DFT results

r2SCAN + T-matrix and Boltzmann transport predicts that a Fe interstitial (Feᵢ) in AsGa (within the relaxation time approximation at 300 K, 1 × 10^20 defects per cm^3, each with charge +1 and 3 unpaired electrons, no scattering by free carriers) (remark: this method missed its lab check on dopants that give free carriers; the defect's scattering is probably a little low; leaves out scattering by the defect's spin or reorientation) has a frequency below which phonons contribute 50% of κL of 1.9 THz and a phonon MFP at 50% thermal conductivity accumulation of 97 nm. r2SCAN+rVV10 gives a C atom (in C2H6N; bonded to 3 H and N; C-N 1.46 Å) of the adsorbed product of the step Hf(NMe2)4 → Hf(NMe2)3* + NMe2* on Ru(0001), with a quarter layer of O in hcp hollows (2×2) (coverage 0.99 per nm²) (remark: the product may have lower forms) a smallest bonded C–H distance of 1.10 Å, a maximum bond distance r_max(C–H) of 1.12 Å and a height along the surface normal, measured from the adsorbate-free slab's topmost heavy atom of 1.4 Å.